{"compound": "HfTa2B6", "space_group": "P6/mmm", "system": "(11-26) surface", "method": "r²SCAN", "γ_surf [J/m^2]": 2.21}
{"compound": "BaNb4O6", "space_group": "P4/mmm", "system": "(100) surface", "method": "r²SCAN", "γ_surf [J/m^2]": 1.42}
{"compound": "HfNb6Mo2", "space_group": "C2/m", "system": "(40-3) surface", "method": "r²SCAN", "γ_surf [J/m^2]": 2.37}
{"compound": "PrCuGe₂", "space_group": "Cmcm", "system": "(131) slab", "method": "r²SCAN", "γ_surf [J/m^2]": 0.88}
{"compound": "Nb3Ir", "space_group": "Pm-3n", "system": "(100) surface", "method": "r²SCAN", "γ_surf [J/m^2]": 2.76}
{"compound": "titanium(II) sulfide (TiS)", "space_group": "P6̄m2", "system": "(112̄2) slab", "method": "r²SCAN", "γ_surf [J/m^2]": 1.62}
{"compound": "RuRh", "space_group": "P6̄m2", "system": "(0001) slab", "method": "r²SCAN", "γ_surf [J/m^2]": 2.53}
{"compound": "BABF (BaAl(BO₃)F₂)", "space_group": "P6̄2c", "system": "(101̄2) slab", "method": "r²SCAN", "γ_surf [J/m^2]": 0.74}
{"compound": "A15 trichromium silicide", "system": "(111) slab, NSP calculation", "method": "PBEsol", "γ_surf [J/m^2]": 3.59}
{"compound": "NdMg₂FeO₆", "space_group": "Pc", "system": "(101̄) slab", "method": "r2SCAN+U", "γ_surf [J/m^2]": 1.29}
{"compound": "D011 nickel trialuminide", "system": "(110) slab, NSP calculation", "method": "r²SCAN", "γ_surf [J/m^2]": 1.40}
{"compound": "Ti₃RhC₂", "space_group": "P6₃/mmc", "system": "(0001) slab", "method": "LDA", "γ_surf [J/m^2]": 2.55}